HSE06 run on Mn-doped polar orthorhombic ZrO₂ (Pca2₁) with Mn on 3.12% of cation sites and charge-compensating vacancies on 1.56% of O sites, no applied stress, random alloy modelled by one Zr₃₁MnO₆₃ SQS, single-domain, axis convention: 1 the longest axis, 3 parallel to P on the fluorite-referenced branch (remark: not checked against measurements) finished: C44 = 83 GPa, C55 = 75 GPa, C66 = 111 GPa